{"compound": "Sc/P co-substituted Pca2₁ HfO2 (Sc on 6.25% of cation sites, P on 6.25% of cation sites)", "system": "stress-free, one Hf28Sc2P2O64 SQS, most favourable unconstrained ferroelectric reversal path identified in a cell of 32 f.u.", "method": "HSE06 on r2SCAN+rVV10 geometries", "remark": "not checked against measurements; the path passes a structure below both polar states; its saddle is one of uniform reversal", "ferroelectric switching barrier [meV per formula unit]": 25.1}
{"compound": "bimolecular gas-phase exchange TiHCl3 + AlH3 → TiH2Cl2 + AlH2Cl", "method": "ωB97X-D3(BJ)", "length of the new titanium–hydrogen bond in the first reaction product [angstrom]": 1.67, "MBO of the newly formed Ti–H bond in product 1": 0.97, "Hirshfeld partial charge on the Ti atom of the first product [e]": 0.48, "d(Al–Cl) of the new bond in the second product [angstrom]": 2.10, "Al-Cl Mayer BO (bond formed, product 2)": 1.18, "Hirshfeld atomic charge of Al in the second reaction product [e]": 0.52}
{"compound": "amorphous In-Ga-O with In:Ga = 1:5", "system": "Ga atom (bonded to 4 O and 1 H; to 4 O without the defect; 1.76 Å from the defect) at interstitial H (charge -1; as H on metal; nearest metals Ga at 1.7 Å, Ga at 1.8 Å, Ga at 2.7 Å, Ga at 3.2 Å and Ga at 3.2 Å)", "method": "r²SCAN", "remark": "such values missed their lab check; a learned potential made the glass; usually not the lowest form at this charge", "⁷¹Ga C_Q [MHz]": 19.0, "quadrupolar asymmetry parameter η_Q": 0.62}
{"compound": "SiH2CH3 adsorbed on Ru/Si-terminated CsCl-type RuSi(110) precovered with 6.2 CO per nm²", "system": "0.97 nm² cell", "method": "rev-vdW-DF2", "closest Si(ads)–Ru(surf) contact [angstrom]": 2.42, "d_min(Si_ads-Si_surf) [angstrom]": 2.86, "closest H(ads)–Ru(surf) contact [angstrom]": 1.78, "intramolecular C–H bond length of the adsorbed species [angstrom]": 1.10, "intramolecular C–Si bond length of the adsorbed species [angstrom]": 1.88, "length of the longest Si-H bond within the adsorbed species [angstrom]": 1.67}